{"compound": "cubic copper", "space_group": "Fm-3m", "system": "Ta randomly substituted for Cu, 12.0 for every 100 atomic sites of the perfect crystal", "method": "LDA on PBEsol geometries", "density of states at the Fermi level [states/(eV atom)]": 0.45}
{"compound": "RuAl", "space_group": "Pm-3m", "system": "randomly placed F atoms on Ru sites, 11.8 per 100 lattice sites, or 24% of the Ru sites", "method": "r2SCAN on PBEsol geometries", "remark": "the lattice partly rebuilt itself on relaxing", "density of states at the Fermi level [states/(eV atom)]": 0.57}
{"compound": "orthorhombic nickel monosilicide", "space_group": "Pnma", "system": "Zn randomly substituted for Si, defect-to-lattice-site ratio 12.0:100, corresponding to 24% of the silicon positions", "method": "LDA on PBEsol geometries", "remark": "a cell changed shape, which a film might not allow", "density of states at the Fermi level [states/(eV atom)]": 0.29}
{"compound": "NiSi2", "space_group": "Fm-3m", "system": "randomly placed W atoms on Ni sites, 2.9 per 100 lattice sites, or 9% of the Ni sites", "method": "GGA-PBEsol", "density of states at the Fermi level [states/(eV atom)]": 0.27}
{"compound": "trigonal Pt2Al3", "space_group": "P-3m1", "system": "unsupported nanowire of diameter 0.58 nm with its axis along [2-1-10], made, wire stoichiometry Al4Pt3, 7 atoms in the 1D unit cell", "method": "RPBE on rescaled r2SCAN geometries", "remark": "functionals differ widely on its moments", "density of states at the Fermi level [states/(eV atom)]": 0.914}
{"compound": "cubic tantalum nitride", "space_group": "Fm-3m", "system": "substrate-free layer, 2.2 nm thick, parallel to the (100) plane, 10-layer slab", "method": "PBEsol + non-self-consistent spin-orbit coupling on rescaled r2SCAN geometries", "density of states at the Fermi level [states/(eV atom)]": 0.346}
{"compound": "trigonal ditantalum nitride", "space_group": "P-3m1", "system": "unsupported nanowire of diameter 0.65 nm with its axis along [0001], made, wire stoichiometry Ta8N4, 12 atoms in the 1D unit cell", "method": "r²SCAN", "remark": "magnetic here, unlike the bulk, perhaps spuriously; another spin state competes", "density of states at the Fermi level [states/(eV atom)]": 0.246}
{"compound": "orthorhombic titanium disilicide", "space_group": "Cmcm", "system": "unsupported nanowire of diameter 0.45 nm with its axis along [001], made, wire stoichiometry TiSi3, 4 atoms in the 1D unit cell", "method": "RPBE on rescaled r2SCAN geometries", "remark": "partly reconstructed from the ideal cut", "density of states at the Fermi level [states/(eV atom)]": 0.547}